DFT results

crystal	symmetry	system	functional	remark	result	observed
Sc4GaAlN6	Amm2, orthorhombic	on the lattice of Sc4InAlN6	HSE06	-	average nearest-neighbour interatomic distance 2.145 Å; avg. NN distance at the Ga site (6 neighbors) 2.245 Å	-
Ba2Ag2S2Se	C2/m	+3% biaxial strain in the (001) plane	LDA	-	volume per atom 27.7 Å^3/atom	-
Cs2SrZnI2Br4	I4/mmm	-	vdW-DF-cx	without LO-TO splitting	ω_max(Γ) 177 cm^-1	-
2H-NbS2	P63/mmc, hexagonal	+3% uniaxial strain along [11-20], other dimensions held	LDA	-	lowest zone-center optical phonon frequency (negative if imaginary) 40.76 cm^-1	-
Rb2KInBr4	P2/m, monoclinic	-	PBEsol	-	compression modulus 16 GPa	-
HfIr2Si2	I4/mmm, tetragonal	on the lattice of HfNi2Si2	PET-OMat-S (machine-learned potential)	-	lowest zone-center optical phonon frequency (negative if imaginary) 73.36 cm^-1	-
NiCuAs	P4/nmm, tetragonal	-	LDA	-	DOS near E_F (about ±0.2 eV) 0.656 states/eV per atom	-
In5P3Sb2	I-4m2, tetragonal	-	BEEF-vdW	-	volume per atom 30.7 Å^3/atom	-
B2 TiCo	Pm-3m, cubic	+6.75% shear strain between [001] and [110]	MEAM (force field)	-	lowest zone-center optical phonon frequency (negative if imaginary) 273.8 cm^-1	-
CuInO2	C2/m, monoclinic	-	PET-OMAD-S (machine-learned potential)	-	compression modulus 132 GPa	-
Fe5SiAs	P4/mmm, tetragonal	-1% biaxial strain in the (001) plane	LDA	-	calculated electronic band gap 0.00 eV	-
MgCd3S2Te2	Pm	-	PBEsol	-	hole effective mass (harmonic mean over directions) 0.250 m_0; G_VRH 14.37 GPa; Hill Young's modulus E_H 39.16 GPa; ν (Hill average) 0.362; longitudinal wave velocity of the polycrystalline aggregate 3.677 km s⁻¹	-
Sc2NiZn	P4/mmm, tetragonal	-	r2SCAN	-	volume per atom 17.0 Å^3/atom	-
CdZn3Se4	R3m, rhombohedral	-2.4% biaxial strain in the (11-20) plane	r2SCAN+D3(BJ)	-	volume per atom 23.1 Å^3/atom	-
KRb2YI6	R-3, rhombohedral	-	PET-OMat-S (machine-learned potential)	-	G_VRH 3.41 GPa; Hill Young's modulus E_H 9.04 GPa; elastic modulus C11 14.43 GPa; elastic modulus C12 7.73 GPa; elastic modulus C13 6.01 GPa; elastic modulus C33 10.77 GPa	-
MgCdO2	R3m, rhombohedral	at 4 GPa	evGW@r2SCAN	-	calculated electronic band gap 2.80 eV	-
ScIr2RhB2	Cmmm	-	r2SCAN+D3(BJ)-ATM	-	calculated electronic band gap 0.00 eV	-
Cu3Al5	Amm2	-	r2SCAN	-	D_calc 4.812 g/cm^3; average nearest-neighbour interatomic distance 2.547 Å; lattice parameter a 2.889 Å; lattice parameter b 7.506 Å; length of lattice vector c 10.36 Å; avg. NN distance at the Cu site (12 neighbors) 2.699 Å	-
spinel Mg2SiO4	-	-	r2SCAN+D3(BJ)	-	formation energy from the elements -3.08 eV per atom	formation enthalpy -513.3 kcal/mol (spinel, 298 K)
B2 CoGa	Pm-3m, cubic	+1% uniaxial strain along [001]	HSE06	without LO-TO splitting	ω_max(Γ) 239 cm^-1	-
Ba2CdB2O6	C2/m, monoclinic	+2% uniaxial strain along [010]	LDA	-	energy difference ΔE with respect to the unstrained lattice 2.803 meV per atom; uniaxial stress σ (positive in tension) 3.471 GPa	-
InAlPSb	Pmm2, orthorhombic	at 0.5 GPa	AM05	-	volume per atom 27.2 Å^3/atom	-
IrPt	P4/mmm, tetragonal	-	N12	-	DOS near E_F (about ±0.2 eV) 1.473 states/eV per atom; isotropically averaged Drude plasma energy 8.526 eV; bare in-plane plasma frequency ω_p,ab 8.330 eV; c-axis Drude plasma frequency 8.905 eV; orientation-averaged ρλ product 3.898 10⁻¹⁶ Ω m²; resistivity–mean free path product in the basal plane 4.131 10⁻¹⁶ Ω m²	-
NaBaScWO6	F-43m	-	vdW-DF2	-	G_VRH 78.28 GPa; Hill Young's modulus E_H 198.0 GPa; elastic modulus C11 264.1 GPa; elastic modulus C12 78.23 GPa; elastic modulus C44 69.79 GPa	-